crystal; case; theory; result
gaseous GaC13H36N3Si2, the monomer of Ga2(hmds)2(C7H17N2)2H2 (C7H17N2 has SMILES CN(C)CC(C)(C)C[NH-]); from the crystal with space group P21/c, 2 formula units per primitive cell; rev-vdW-DF2; permanent dipole moment 4.35 D
gaseous SiEt(NMe2)3; -; PBE0-D3(BJ); "dipole moment μ 0.34 D; HOMO level -5.72 eV; calculated E_gap (HOMO-LUMO) 5.47 eV; ZPVE 827.1 kJ mol⁻¹; molar entropy under standard conditions of pressure, 298 K 554 J/(mol K); harmonic IR peak position of the most intense band 1021 cm⁻¹"
gaseous Sc(MeCp)3; -; PBE0-D3(BJ); "total dipole moment 0.27 D; HOMO energy -5.18 eV; calculated ΔE_HOMO-LUMO 3.86 eV; zero-point vibrational energy 880.9 kJ mol⁻¹; molar entropy in the standard state at 298 K 585 J/(mol K)"
Ne + P system (two neutral atoms in free space); μ < 0 if P is δ−, lowest-energy electronic solution found; scalar-relativistic r²SCAN; "dipole moment at R = 0.35 Å 1.45 D; dipole moment at R = 0.4 Å 1.52 D; dipole moment at R = 0.45 Å 1.55 D; dipole moment at R = 0.5 Å 1.24 D; dipole moment at R = 0.6 Å -2.74 D; dipole moment at R = 0.7 Å -4.02 D"
gaseous Sb(OMe); name: methoxoantimony; ωB97M-V without VV10//ωB97X-D3(BJ); permanent dipole moment 1.18 D
C + Hg system (two neutral atoms in free space); μ < 0 if Hg is δ−, lowest-energy electronic solution found; scalar-relativistic r²SCAN; "dipole moment at R = 1.1 Å 0.20 D; dipole moment at R = 1.2 Å 0.84 D; dipole moment at R = 1.3 Å 1.38 D; dipole moment at R = 1.4 Å 1.81 D; dipole moment at R = 1.5 Å 2.12 D; dipole moment at R = 1.6 Å 2.35 D"
gaseous [TaH5]2; -; PBE0-D3(BJ); "dipole moment μ 4.07 D; HOMO level -7.88 eV; calculated E_gap (HOMO-LUMO) 4.75 eV; ZPVE 190.9 kJ mol⁻¹; molar entropy under standard conditions of pressure, 298 K 349 J/(mol K); harmonic IR peak position of the most intense band 1716 cm⁻¹"
gaseous GaF3(NMe3); -; PBE0-D3(BJ); "dipole moment μ 6.69 D; HOMO level -9.33 eV; calculated E_gap (HOMO-LUMO) 8.72 eV; ZPVE 342.2 kJ mol⁻¹; molar entropy under standard conditions of pressure, 298 K 417 J/(mol K); harmonic IR peak position of the most intense band 683 cm⁻¹"
S + In system (two neutral atoms in free space); μ < 0 if In is δ−, lowest-energy electronic solution found; scalar-relativistic r²SCAN; "dipole moment at R = 0.7 Å 0.23 D; dipole moment at R = 0.8 Å 1.03 D; dipole moment at R = 0.9 Å 0.76 D; dipole moment at R = 1 Å 0.51 D; dipole moment at R = 1.1 Å 0.39 D; dipole moment at R = 1.2 Å 0.42 D"
gaseous Si(CH3)3(OH); -; PBE0-D3(BJ); "total dipole moment 1.30 D; HOMO energy -7.99 eV; calculated ΔE_HOMO-LUMO 7.66 eV; zero-point vibrational energy 326.9 kJ mol⁻¹; molar entropy in the standard state at 298 K 370 J/(mol K)"
gaseous Hf(C14H20NSi2)(NMe2) (C14H20NSi2 has SMILES C[Si](C)([N-][Si](C)(C)[c-]1cccc1)[c-]1cccc1); from the crystal with space group P21/c, 4 formula units per primitive cell, hypothetical packing copied from the Zr analogue; rev-vdW-DF2; "permanent dipole moment 0.99 D; Hf-N bond length (avg.) 2.105 Å; Hf-C bond length (avg.) 2.520 Å"
gaseous GeHF2; name: difluorogermyl radical; ωB97M-V without VV10//ωB97X-D3(BJ); permanent dipole moment 2.64 D
gaseous Cu(hfac)2(NHMe2); hfac: hexafluoroacetylacetonato; PBE0-D3(BJ); "dipole moment μ 5.48 D; HOMO level -7.48 eV; calculated E_gap (HOMO-LUMO) 4.55 eV; ZPVE 606.9 kJ mol⁻¹; molar entropy under standard conditions of pressure, 298 K 828 J/(mol K); harmonic IR peak position of the most intense band 1240 cm⁻¹"
Be + Lu system (two neutral atoms in free space); μ < 0 if Lu is δ−, lowest-energy electronic solution found; scalar-relativistic r²SCAN; "dipole moment at R = 1.6 Å 3.06 D; dipole moment at R = 1.8 Å 1.71 D; dipole moment at R = 2 Å 2.27 D; dipole moment at R = 2.2 Å 2.75 D; dipole moment at R = 2.4 Å 1.52 D"
gaseous Sb(SiMe3)Cl2; -; PBE0-D3(BJ); "dipole moment μ 3.75 D; HOMO level -6.71 eV; calculated E_gap (HOMO-LUMO) 5.00 eV; ZPVE 298.8 kJ mol⁻¹; molar entropy under standard conditions of pressure, 298 K 472 J/(mol K); harmonic IR peak position of the most intense band 862 cm⁻¹"
gaseous [Mg(iPr)2]2; -; PBE0-D3(BJ); "dipole moment μ 1.30 D; HOMO level -5.73 eV; calculated E_gap (HOMO-LUMO) 4.91 eV; ZPVE 967.6 kJ mol⁻¹; molar entropy under standard conditions of pressure, 298 K 675 J/(mol K); harmonic IR peak position of the most intense band 2973 cm⁻¹"
an isolated pair of neutral Mg and Zn atoms; lowest electronic state found, positive if the Zn end is positive; scalar-relativistic r²SCAN; "dipole moment at R = 1.1 Å -0.42 D; dipole moment at R = 1.2 Å -0.41 D; dipole moment at R = 1.3 Å -0.42 D; dipole moment at R = 1.4 Å -0.44 D; dipole moment at R = 1.5 Å -0.47 D; dipole moment at R = 1.6 Å -0.51 D"
an isolated pair of neutral Na and Os atoms; lowest electronic state found, positive if the Os end is positive; scalar-relativistic r²SCAN; "dipole moment at R = 1.2 Å -3.39 D; dipole moment at R = 1.3 Å -3.49 D; dipole moment at R = 1.4 Å -3.41 D; dipole moment at R = 1.5 Å -3.48 D; dipole moment at R = 1.6 Å -3.67 D; dipole moment at R = 1.8 Å -4.31 D"
gaseous As(NH2)3; -; PBE0-D3(BJ); "dipole moment μ 0.97 D; HOMO level -6.66 eV; calculated E_gap (HOMO-LUMO) 6.39 eV; ZPVE 206.6 kJ mol⁻¹; molar entropy under standard conditions of pressure, 298 K 329 J/(mol K); harmonic IR peak position of the most intense band 529 cm⁻¹"
an isolated pair of neutral Tc and Ir atoms; lowest electronic state found, positive if the Ir end is positive; scalar-relativistic r²SCAN; "dipole moment at R = 1.4 Å -0.06 D; dipole moment at R = 1.5 Å 0.04 D; dipole moment at R = 1.6 Å 0.03 D; dipole moment at R = 1.8 Å -0.42 D; dipole moment at R = 2 Å -1.59 D"
gaseous Cu(hfac)(N2); hfac: hexafluoroacetylacetonato; PBE0-D3(BJ); "dipole moment μ 2.92 D; HOMO level -7.41 eV; calculated E_gap (HOMO-LUMO) 4.87 eV; ZPVE 197.1 kJ mol⁻¹; molar entropy under standard conditions of pressure, 298 K 530 J/(mol K); harmonic IR peak position of the most intense band 1196 cm⁻¹"
gaseous GeCl3(NC4H8); NC4H8: pyrrolidino; PBE0-D3(BJ); "dipole moment μ 3.11 D; HOMO level -7.27 eV; calculated E_gap (HOMO-LUMO) 5.79 eV; ZPVE 325.8 kJ mol⁻¹; molar entropy under standard conditions of pressure, 298 K 447 J/(mol K); harmonic IR peak position of the most intense band 449 cm⁻¹"
gaseous GaMe2(CH2tBu); -; PBE0-D3(BJ); "dipole moment μ 0.09 D; HOMO level -7.05 eV; calculated E_gap (HOMO-LUMO) 6.55 eV; ZPVE 577.2 kJ mol⁻¹; molar entropy under standard conditions of pressure, 298 K 476 J/(mol K); harmonic IR peak position of the most intense band 3115 cm⁻¹"
gaseous SnEt; -; PBE0-D3(BJ); "dipole moment μ 0.52 D; HOMO level -4.60 eV; calculated E_gap (HOMO-LUMO) 1.88 eV; ZPVE 165.1 kJ mol⁻¹; molar entropy under standard conditions of pressure, 298 K 309 J/(mol K); harmonic IR peak position of the most intense band 3026 cm⁻¹"